First-principles data

Q: What does DFT (r2SCAN) give for neutral interstitial germanium (Geᵢ) in Sn₃Ge₂Si₃ (space group P3m1, no. 156) (calculated in a cell of 32 atoms)?
A: The largest displacement magnitude among host-lattice atoms is 0.207 Å.

Q: What does DFT (r2SCAN) give for neutral interstitial antimony (Sbᵢ) in HfZrCSb (space group P6₃mc, no. 186) (calculated in a cell of 32 atoms)?
A: The largest displacement magnitude among host-lattice atoms is 0.960 Å.

Q: What does rVV10 give for neutral interstitial manganese (Mnᵢ) in Ti₂MnTe₆ (space group P-3m1, no. 164) (calculated in a cell of 36 atoms)?
A: The largest displacement magnitude among host-lattice atoms is 0.074 Å.

Task: estimate the DFT (r2SCAN) result for the neutral krypton interstitial (Krᵢ) in Cs₂PdTeO₆ (space group P-3m1, no. 164) (calculated in a cell of 30 atoms).
Answer: largest displacement magnitude among host-lattice atoms 0.784 Å